{"compound": "Fr2K2OBr2", "space_group": "I4/mmm", "method": "LDA", "volume per atom [Å3/atom]": 33.2}
{"compound": "ScIrCu", "space_group": "Cmcm", "method": "PBEsol", "volume per atom [Å3/atom]": 15.7}
{"compound": "Ga2GeTe", "space_group": "I-42d", "method": "r2SCAN", "volume per atom [Å3/atom]": 26.5}
{"compound": "LiBrF2", "space_group": "P6_3/mmc", "method": "r2SCAN", "volume per atom [Å3/atom]": 15.2}
{"compound": "GdIr2Ga2", "space_group": "I4/mmm", "method": "MS-B86bl", "volume per atom [Å3/atom]": 17.8}
{"compound": "Ca4PBiBr2", "space_group": "P2/m", "method": "r²SCAN+D3(BJ)-ATM", "volume per atom [Å3/atom]": 29.5}
{"compound": "AgAl5", "space_group": "P-62m", "method": "PBEsol", "volume per atom [Å3/atom]": 16.5}
{"compound": "Ga5NP4", "space_group": "Imm2", "method": "PBEsol", "volume per atom [Å3/atom]": 18.1}